## Zn4CdS4Se (No. 160)
Stillinger-Weber (force field) results
lowest optical phonon at the zone centre (negative if imaginary): 46.16 cm⁻¹

## Hg2Cd3SeTe4 (No. 119)
PET-OMAD-S+D3(BJ) (machine-learned potential) results
lowest optical phonon at the zone centre (negative if imaginary): 11.46 cm⁻¹